Simulation summary

Formula & Symmetry & Case & Theory & Remark & Result \\
\hline
amorphous In-Ga-Zn oxide (In:Ga:Zn = 4:1:1) & - & O atom (neighbours Ga at 1.90 Å (which has 5 O), In at 2.12 Å (5 O), In at 2.17 Å (5 O), In at 2.35 Å (5 O); 3.16 Å from the defect) at an O vacancy (charge +2; the missing O was bonded to 2 In and 2 Zn; nearest metals In at 2.0 Å, Zn at 2.4 Å, In at 2.7 Å, Zn at 2.8 Å and In at 3.4 Å) & LAK on r2SCAN geometries & such values missed their lab check; a learned potential made the glass; includes a lasting rearrangement of the glass & ¹⁷O quadrupolar coupling constant C_Q 2.51 MHz; quadrupolar asymmetry parameter η$_Q$ 0.29 \\
gaseous C2HF3 & - & name: trifluoroethylene & CCSD(T)//ωB97X-D3(BJ) & the ion is at best metastable & adiabatic electron affinity (AEA) -0.66 eV \\
gas-phase reaction AlMeCl2 → AlMeCl + Cl & - & - & CCSD(T)//PBE0-D3(BJ) & not checked against measurements & bond dissociation enthalpy at 298 K 493.6 kJ/mol \\
a-InGaZnO (In:Ga:Zn = 1:1:2) & - & O atom (bonded to 1 In and 3 Zn; 3.02 Å from the defect) at interstitial H (charge -1; as a hydroxyl; nearest metals Zn at 2.5 Å, In at 2.6 Å, Zn at 2.6 Å, Zn at 2.9 Å and Zn at 3.0 Å) & DFT-r2SCAN & not checked against measurements; a learned potential made the glass; it may ionize in a larger cell; metals trap two of the electrons, and in HSE06 such forms are almost never as stable as charge +1; includes a lasting rearrangement of the glass; without the cell's charged background, about 0.2 eV higher per unit of positive charge; with the core hole its sign may differ & initial-state oxygen 1s core-electron binding energy minus its mean value in the film without defects -0.34 eV; O 1s BE shift (initial state only, same atom, defective minus pristine) -0.22 eV \\
zinc-blende aluminium arsenide & F-43m & As vacancy paired with an Al vacancy (V$_{\mathrm{As}}$–V$_{\mathrm{Al}}$), in its lowest form at each charge & DFT-r2SCAN & not checked against measurements & transition level ε(0/2-) measured from the VBM 0.91 eV; pressure coefficient of the energy separation from the VBM up to the (0/-2) level -81 meV/GPa; pressure coefficient of the depth of the (0/-2) charge transition level below the conduction band edge 61 meV/GPa \\
clean W(110) vs. amorphous SiO$_2$ with 4.1 OH/nm² & - & initial uptake of tetrakis(dimethylamido)zirconium after the inhibitor bis(dimethylamino)dimethylsilane (100 Pa; a layer with a one-molecule gap in each cell wherever it stays), precursor at 10 Pa & transition-state theory on rev-vdW-DF2//r2SCAN+rVV10 (no better than guessing on published processes) & this method missed its lab check on sticking probabilities; first steps on ideal surfaces, not a film's selectivity; one patch of a glass that a learned potential made; the slab has a lower form; this approach missed its lab check on selectivity; uptake on SiO2 may be too high; uptake on W(110) may be too high & decadic logarithm of the uptake rate ratio r(W(110))/r(SiO$_2$) at 150 °C 0.0; decadic logarithm of the uptake rate ratio r(W(110))/r(SiO$_2$) at 250 °C 0.0 \\
polar orthorhombic (Pca21) Hf0.5Zr0.5O2 with Mg on 3.12% of the cation sites and compensating vacancies on 1.56% of the O sites & - & clamped to the polar phase's (111) plane at +3% biaxial strain, in its own lowest orientation, one quasi-random Zr16Hf15MgO63 cell & HSE06 on r2SCAN+rVV10 geometries & not checked against measurements & highest occupied electronic level measured from that of the polar Pca2_1 film, with energies lined up at the anions 0.00 eV; lowest unoccupied level relative to that of the polar Pca21 film, aligned at the anions 0.00 eV \\
ferroelectric LN & - & Sb substitutional on Li (Sb$_{\mathrm{Li}}$), in the growth that favours it most, with chemical potentials relative to the elements of 0 eV for Sb and -2.59 eV for Li & r2SCAN with HSE06 band edges & not checked against measurements & defect formation energy at the valence band maximum (q = +3) -7.99 eV; defect formation energy at the valence band maximum (q = +2) -5.01 eV \\
Aurivillius-phase SrBi2Ta2O9 & Cmc21 & Ga on Bi's site, with the pure elements as reservoirs & DFT-HSE06 & not checked against measurements & defect formation energy at mid-gap -0.70 eV; favored charge state for the Fermi level at the gap center 0.00 e; defect formation energy at the valence band maximum (q = 0) -0.70 eV \\
zinc-blende indium(III) antimonide & - & Na in an interstitial position (Na$_{\mathrm{i}}$), with the pure elements as reservoirs & rev-vdW-DF2 with HSE06 band edges & an unsure finite-size correction; a lower state may be missing; not checked against measurements & defect formation energy at mid-gap -0.50 eV; favored charge state for the Fermi level at the gap center 1 e \\
amorphous SiO$_2$ film surface with an areal OH density of 4.1/nm² & - & reaction O-H* + MoO2Cl2 → O-MoO2Cl* + HCl at a full inhibitor layer of 1,3-diisopropylimidazol-2-ylidene (bound by IiPr + H* → C9H17N2*; 0.7 per nm²), 1.45 nm² cell & rev-vdW-DF2//r2SCAN+rVV10 & not checked against measurements; from a constrained structure, not a true saddle; one patch of a glass that a learned potential made; the slab has a lower form & ΔE‡ relative to the separated reactants -0.46 eV; ΔE‡ (from the adsorbed state) 0.84 eV \\
gas-phase reaction IrCl(PF3)2 → IrCl(PF3) + PF3 & - & - & PBE0-D3(BJ) & not checked against measurements; spin-orbit coupling is treated only roughly & bond dissociation enthalpy at 298 K 262.7 kJ/mol; ΔrS(298 K, 1 bar) 195 J/(mol K) \\